Formula	Symmetry	Case	Functional	Remark	Enthalpy relative to the rutile structure [meV/atom]
tantalum dioxide	Fm$\bar{3}$m, no. 225	at a pressure of 6 GPa	WC	doubtful: it includes the strain energy of another functional's geometry	188.1